D019 MoIr3 / HSEsol / calculated electronic band gap 0.00 eV
CsMgAs in P4/nmm, no. 129 / HSEsol / calculated electronic band gap 1.82 eV
CdGa4Sb4Se in R3m, no. 160 / PET-OMAD-S (machine-learned potential) / wavenumber of the lowest-lying optical phonon at the Brillouin zone centre (negative if imaginary) 27.70 1/cm
Ge3SSe2 in C2/c, no. 15 / PET-OMat-S (machine-learned potential) / volume 21.9 Å³/atom